At the SevenNet-0 (machine-learned potential) level, YbNi4Cd in F-43m (-1% biaxial strain in the (111) plane) (remark: without LO-TO splitting) shows a top zone-centre optical mode of 275 cm-1.